| compound | space group | theory | formation energy [eV per atom] |
|---|---|---|---|
| BaMoRuP$_{2}$ | #119 | r²SCAN | -0.85 |